DFT results

Compound, Space group, Functional, Remark, Result
tetragonal AgCuZnSiTe4, "I-4, no. 82", GGA-PBEsol, doubtful, electron effective mass 0.06 electron masses
orthorhombic AcLuSe3, "Cmcm, no. 63", GGA-PBEsol, -, bulk modulus 66 GPa